DFT results

* KTi₂SbO₆ (space group #15): r2SCAN meta-GGA V/N 16 Å3/atom
* SrP₆N₁₂H₄ (space group #42): HSE06 hybrid DFT calculated smallest valence-to-conduction band separation at the same k-point 6.23 eV, calculated band gap in the presence of spin-orbit coupling 6.02 eV
* double perovskite Cs₂AgInF₆: r2SCAN meta-GGA V/N 19 Å3/atom
* Mg₂Cu₉In (space group #166): r2SCAN meta-GGA V/N 14 Å3/atom